Calculations on a neutral Zr vacancy in Zr3InB (space group Pm-3m) (35-atom cell) with DFT-r2SCAN yield a mean outward shift of the defect site's first shell of neighbours of -0.007 Å and a largest shift of a host atom of 0.215 Å.
With DFT (LDA), we obtain for Ga2GeTe (space group I-42d) (remark: doubtful: it includes the strain energy of another functional's geometry) an energy of formation of -0.15 eV/atom.
With DFT-r2SCAN, we obtain for the (0001) surface of Fe2Co2Ge (space group R-3m) (12.4 Å thick film) a net moment of 1.74 μB/atom.
Calculations on a substitutional titanium impurity at the tantalum site (6-fold site) in Ta3ZnC2 (space group P63/mmc) (on 1 of 24 sublattice sites) with HSE12 yield a density of states within about 0.4 eV of the Fermi level of 0.271 states/eV per atom.
Calculations on the (10-10) surface of YPtSn (space group P-62m) (6.4 Å thick film) with DFT-PBEsol (remark: doubtful) yield a density of states within about 0.2 eV of the Fermi level of 0.687 states/eV per atom.
With DFT (LDA), we obtain for the (010) surface of Mg2Ag3In (space group Cmmm) (20.8 Å thick film) (remark: doubtful: it includes the strain energy of another functional's geometry) a surface energy of 1.03 J/m2.
With MS-PBEl, we obtain for a substitutional silicon impurity at the aluminum site (next to 10 Al, 1 Mo and 1 Ta) in TaMoCo3Al7 (space group P1) (on 1 of 21 sublattice sites) a density of states within about 0.4 eV of the Fermi level of 0.661 states/eV per atom.
With DFT (LDA), we obtain for the (0001) surface of V3Se4 (space group P63/m) (8.3 Å thick film) (remark: doubtful: the result may owe much to the strain of another method's geometry) a net moment of 0.90 μB/atom.
With DFT-r2SCAN, we obtain for Al5As2Sb3 (space group R3m) a calculated band gap of 1.00 eV.
Calculations on a neutral tellurium vacancy (site 4 of 6) in Cd2ZnTe3 (space group Pm) (24-atom host supercell) with DFT-r2SCAN yield a mean outward shift of the defect site's first shell of neighbours of -0.305 Å and a largest shift of a host atom of 0.961 Å.
With AM05, we obtain for HfZrAu2Ge4 (space group P4mm) a density of states within about 0.4 eV of the Fermi level of 0.434 states/eV per atom.
Calculations on the (0001) surface of Ag2CuAl2 (space group R-3m) (10.7 Å film) with DFT-r2SCAN (remark: doubtful) yield a work function of 4.59 eV.
Calculations on the (0001) surface of V4Mo3 (space group R-3m) (18.6 Å film) with DFT-r2SCAN yield a calculated band gap of 0.00 eV.
Calculations on the (100) surface of Ge2STe (space group P21/m) (5.8 Å film) with DFT-r2SCAN (remark: doubtful: the cell's symmetry or starting geometry may have kept it from a lower structure) yield an ionization energy of 4.47 eV.
With RS-DDH, we obtain for a substitutional phosphorus impurity at the oxygen site (6-fold site) in CsNaTiO3 (space group Cmcm) (on 1 of 18 sublattice sites) a calculated widest gap near the Fermi level of 2.692 eV, a calculated gap between filled and empty levels of 2.692 eV, a net spin moment of the cell of 1 μB and a largest spin moment on one atom of 0.494 μB.
Calculations on CsRbSnBr6 (space group F-43m) with DFT (LDA) yield an elastic Debye temperature of 149.9 K.
With DFT-HSE06, we obtain for Ba2GeO2Te2 (space group P21/m) a calculated band gap of 1.50 eV.
With r2SCAN+SOC, we obtain for a substitutional molybdenum impurity at the hafnium site in CaHfCu4Al2 (space group P-6m2) (on 1 of 4 sublattice sites) a density of states within about 0.4 eV of the Fermi level of 0.395 states/eV per atom.
Calculations on Pb substituting for Ga in Ir2InGa (space group P4/mmm) (1 in 8) with DFT-HSE06 yield a density of states within about 0.4 eV of the Fermi level of 0.241 states/eV per atom.
With DFT-r2SCAN, we obtain for ordered Ta1.5Nb0.5Ru (space group Amm2) an elastic Debye temperature of 304.9 K.
With OFR2, we obtain for TaNbMo2S7Se (space group Cm) a density of states within about 0.4 eV of the Fermi level of 0.491 states/eV per atom.
With DFT-PBEsol, we obtain for SrCa3Zn2 (space group P4/mmm) an elastic constant C33 of 43.28 GPa, an elastic constant C44 of 15.26 GPa, a Poisson's ratio (Hill average) of 0.216, a longitudinal speed of sound in a polycrystal of 3.926 km/s, a transverse speed of sound in a polycrystal of 2.363 km/s and an elastic Debye temperature of 249.0 K.
With OFR2, we obtain for V6CrFe (space group P4/mmm) a density of states within about 0.4 eV of the Fermi level of 1.097 states/eV per atom.
Calculations on neutral interstitial nitrogen in Ga3B3NAs5 (space group P2) (24 atoms per supercell, pure elements as reference) with PBEsol+D3(BJ) (remark: doubtful: it includes the strain energy of another functional's geometry) yield a defect formation energy of -0.10 eV.
Calculations on the (110) surface of PtAuAg2 (space group Pmm2) (4.6 Å thick film) with DFT-r2SCAN yield a density of states within about 0.2 eV of the Fermi level of 0.427 states/eV per atom.
Calculations on IrCo5 (space group Cm) with DFT-PBEsol yield a bulk modulus of 254 GPa.
With MACE-MPA-0 (machine-learned potential), we obtain for Cd4ZrTiO8 (space group P2221) a transverse speed of sound in a polycrystal of 2.545 km/s and an elastic Debye temperature of 352.5 K.
With r2SCAN-L, we obtain for a neutral silicon vacancy (site 2 of 2) in Ti2Si (space group P31m) (27-atom host supercell) a density of states within about 0.4 eV of the Fermi level of 0.828 states/eV per atom.
With DFT-PBEsol, we obtain for neutral interstitial carbon in Y4PdS2 (space group Cmcm) (28 atoms per supercell, pure elements as reference) (remark: doubtful: it relaxed to a cell whose proportions differ from the given one's by over 8%) a defect formation energy of 0.22 eV.
With MS2, we obtain for ordered Ta0.25Nb0.75P (space group Cm) a calculated gap between filled and empty levels of 0.000 eV.
Calculations on the (100) surface of CdHg4S2Se3 (space group Imm2) (4.3 Å thick film) with HISS yield a calculated smallest direct gap of 2.265 eV.
Calculations on Ba3CaAg4Se2Te2F4 (space group I4mm) with DFT-HSE06 yield a volume of 23.0 Å³/atom.